Ta(110)/AlN(11−20) by r2SCAN+rVV10 (remark: this method failed its lab check) → work of interfacial separation per unit area 2.72 J m⁻², W_ad (capped at 2γ_metal) 2.72 J m⁻², contact angle 93 °
BaMg2As2(0001) [P-3m1]/K2PdCl6(111) [Fm-3m] by r2SCAN+rVV10 → interface separation energy 0.85 J m⁻², shortest interatomic distance across the interface 2.30 Å, potential step due to the interface dipole -1.86 eV
ZnTe(110) [F-43m]/AgGaS2(101) [I-42d] by r2SCAN+rVV10 → interface separation energy 0.59 J m⁻², shortest interatomic distance across the interface 2.32 Å, potential step due to the interface dipole -0.22 eV
ThTe(110) [Pm-3m]/LaYO3(110) [Pnma] by r2SCAN+rVV10 (remark: this method failed a lab check: work of separation) → interface separation energy 1.54 J m⁻²
Ca2Ge(100) [Pnma]/RuSi(100) [P2_13] by r2SCAN+rVV10 → interface separation energy 2.13 J m⁻², shortest interatomic distance across the interface 2.58 Å
P43212 ZnP2(001) on P63/mmc BN(0001) by r2SCAN+rVV10 → interface separation energy 0.28 J m⁻², shortest interatomic distance across the interface 3.24 Å, potential step due to the interface dipole 0.34 eV
RuAl(110)/MoB(110) by r2SCAN+rVV10 → work of interfacial separation per unit area 3.92 J m⁻², W_ad (capped at 2γ_metal) 3.92 J m⁻², contact angle 63 °, interface spacing 1.77 Å
SrCaSn(100) [Pnma]/BeS(110) [F-43m] by r2SCAN+rVV10 → interface separation energy 0.64 J m⁻², shortest interatomic distance across the interface 2.66 Å, potential step due to the interface dipole -1.68 eV